* hafnium titanium nitride Hf₄TiN₅ [#87], (001) face, 8.9 Å thin film: DFT-HSE06 near-Fermi-level density of states (DOS, window half-width ≈ 0.2 eV) 0.284 states/eV per atom
* Sc-Pt-Ni compound Sc₅PtNi₄ [#123], (101) face, 9.3 Å thin film: vdW-DF3-opt2 near-Fermi-level density of states (DOS, window half-width ≈ 0.2 eV) 0.756 states/eV per atom
* gold silver germanide Au₅Ag₄Ge [#123]: MS1 near-Fermi-level density of states (DOS, window half-width ≈ 0.2 eV) 0.310 states/eV per atom
* niobium iron boride NbFe₄B₂ [#65], (100) face, 8.4 Å thin film: DFT-PBEsol near-Fermi-level density of states (DOS, window half-width ≈ 0.2 eV) 0.901 states/eV per atom, spin polarization P close to the Fermi level 2.65 %, maximum local spin moment 2.256 μ_B
* ScGeSe₃ [#36], nanosheet, 2-layer: rVV10 near-Fermi-level density of states (DOS, window half-width ≈ 0.2 eV) 0.331 states/eV per atom
* Mn-Co-Zn compound MnCoZn₂ [#139], (100) face, 7.3 Å thin film: DFT-r2SCAN near-Fermi-level density of states (DOS, window half-width ≈ 0.2 eV) 0.354 states/eV per atom, spin polarization P close to the Fermi level 14.24 %, maximum local spin moment 4.013 μ_B
* Au-Cu-Zn compound Au₄Cu₅Zn [#12], (010) face, 5.8 Å thin film: DFT-r2SCAN near-Fermi-level density of states (DOS, window half-width ≈ 0.2 eV) 0.327 states/eV per atom
* PdPt3Ge2 [Pmc21], (010) surface, 15.2 Å film: DFT-r2SCAN near-Fermi-level density of states (DOS, window half-width ≈ 0.2 eV) 0.268 states/eV per atom
* W-Pd compound WPd₈ [#139], (110) face, 11.6 Å thin film: DFT-PBEsol near-Fermi-level density of states (DOS, window half-width ≈ 0.2 eV) 0.821 states/eV per atom
* Ce2S3, (001) film, about 8 Å thick, with Te for the outermost S: DFT-PBEsol near-Fermi-level density of states (DOS, window half-width ≈ 0.2 eV) 2.933 states/eV per atom, spin polarization P close to the Fermi level 90.45 %, maximum local spin moment 0.857 μ_B
* zirconium indium nitride Zr₄In₂N [#141], (110) face, 7.8 Å thin film: r²SCAN+D3(BJ)-ATM+SOC near-Fermi-level density of states (DOS, window half-width ≈ 0.2 eV) 0.883 states/eV per atom
* tantalum cobalt silicide Ta₄CoSi [#97]: HISS+SOC near-Fermi-level density of states (DOS, window half-width ≈ 0.2 eV) 0.635 states/eV per atom